We ran r²SCAN on orthorhombic ScNiIn2 (Cmcm) (no spin) and found that its E_form is -0.45 eV/atom.
When tetragonal Nb4Co7Ga2Ge2 (P-421m) is calculated with r²SCAN, the E_form is -0.30 eV/atom.
When Fr2GeH6 (Fm-3m) is calculated with r2SCANh, the E_form is -0.09 eV/atom.
We ran GGA-PBE on rhombohedral P and found that its E_form is 0.04 eV/atom. Experimentally, P (red) has a formation enthalpy of -18 kJ/mol (298 K, relative to white phosphorus).
When Hf3N4 (Pnma) is calculated with r²SCAN, the E_form is -1.87 eV/atom.
When tetragonal Tl2ZnCrF6 (P4/mmm) is calculated with r2SCAN+U, the E_form is -2.38 eV/atom.
When Be3WN4 (Pmn21) is calculated with r²SCAN, the E_form is -0.98 eV/atom.
We ran GGA-PBE on trigonal ZnHfN2 (P3m1) and found that its E_form is -0.93 eV/atom.